Simulation summary

beta-Si3N4 (space group P63/m), vacancy of N next to interstitial H, charge -3, Cs symmetry, local vibrational mode: the 2nd highest of 2, a bend or wag of H across its bond to Si, in a phonon gap / RPBE at r²SCAN's lattice (remark: its lab check passed, but had no case like this) / harmonic wavenumber: 772 cm-1
the aqueous equilibrium [TaF4(OH)(H2O)] + HF ⇌ [TaF5(H2O)2] / ωB97M-V/SMD//B3LYP-D4 with no outer waters (remark: not checked against measurements, and ωB97M-V/SMD's mean absolute error on binding constants is 8.1 log units) / log10 of the equilibrium constant at 25 °C: 0.6 / standard Gibbs energy of reaction at 25 °C: -3.4 kJ/mol
the aqueous cleavage of the Si-N bond of Si(NHSiH3)(NH2)2-NH2 (a cluster model of silicon nitride) by HF2⁻, 3 further explicit waters, etchant at 1 mol/L, associative path / PBE0-D3(BJ)/SMD//B3LYP-D4 (remark: this method missed its lab check; the change with temperature is unreliable; ωB97M-V's Si-N barriers are far below those from measured etch rates) / log10 of the Eyring rate per bond in s⁻¹ (80 °C, 1 mol/L of etchant): 6.2
single Mo atom adsorbed on the Ru(0001) surface at 1/4 ML N coverage / r²SCAN+rVV10 (remark: not checked against measurements; the slab's magnetism may be an artefact; the added element's arrangement is assumed) / hopping diffusion barrier in the easiest direction: 0.620 eV
a-SiBCN containing 8 at.% H (Si₂₈B₂₄N₅₄C₈H₁₀ cell), reaction Si-C + H2O → Si-OH + H-C of one molecule with one Si-C bond, at one 1.82 Å bond picked for a low transition state, with the attacked Si bonded to 3 N and 1 C, and the leaving C to 1 B and 2 Si at angles of 106° and 133° to the bond / PBE0-D3(BJ) on r²SCAN+rVV10 geometries (remark: the glass is a bond-switching model; this glass's gap and easiest reactions may be those of defects; the attacked bond doesn't fully break) / calculated gap of the cell at Γ (at the transition state): 4.21 eV / calculated gap of the cell at Γ (in the product): 4.25 eV
Pt adatom on monolayer 1H-MoS₂ (free-standing, one S vacancy in the upper face) under 2% biaxial tension, where it lands from above / r²SCAN+rVV10 (remark: this method missed its lab check) / height above the sheet's mid-plane: 1.74 Å
aqueous [Co(C6H4O2)2]²⁻, distorted tetrahedral, quartet, ligand bound by 4 phenolic O; ligand, in any protonation state: catecholate / ωB97M-V/SMD//B3LYP-D4 with no outer waters / HOMO energy: -7.015 eV / LUMO energy (may be a diffuse state): 1.014 eV / continuum solvation energy: -694.6 kJ/mol / dipole moment (about the center of mass): 0.06 D
H-covered Si(110) surface, apart from the reacting sites, reaction GeCl2(g) → GeCl2* (addition to dangling bonds; the Ge atom bridges the two sites) at two bonded surface atoms (bare Si and bare Si), 1.25 nm² cell / r²SCAN+rVV10 (remark: one of the step's bonds has already formed) / zero-point correction to the adsorption energy before reaction: 0.02 eV
pristine Cu(100), ordered monolayer of the thiol C2H6S (R-SH → RS* + ½ H2, R = ethyl), 5.26 molecules per nm², 2 per cell / r²SCAN+rVV10 on rev-vdW-DF2 geometries (remark: not checked against measurements) / work function of the uncoated surface: 4.66 eV
SiO2 on the polar faces of 4H-SiC, Si atom (bonded to 1 H at 1.48 Å and 3 C at 1.86 to 1.88 Å; bonded to the added H; 0.9 Å into the 4H-SiC from the interface at the Si face (0001) of 4H-SiC) at interstitial H (charge 0; spin moment 1 μB; 0.6 Å into the amorphous SiO2 from the interface at the Si face (0001) of 4H-SiC) in a stack / HSE (remark: one small model of the interface) / intrinsic-atomic-orbital (IAO) charge of Si (ground state): 0.92 e
gaseous Si(OH)(OEt)2⁺, singlet, cation of: diethoxo(hydroxo)silicon / ωB97X-D3(BJ) / zero-point energy: 4.320 eV
N(CH3)2 adsorbed on Si-terminated tetragonal MoSi2(112) precovered with 1.6 N(CH3)2 per nm², 1.24 nm² cell / optB88-vdW//rev-vdW-DF2 (remark: the same calculation in rev-vdW-DF2 missed its lab check on clean surfaces) / formation energy (against CH4(g), NH3(g) and H2(g)): 0.64 eV / change in adsorption energy from the clean surface (positive if weaker): 0.10 eV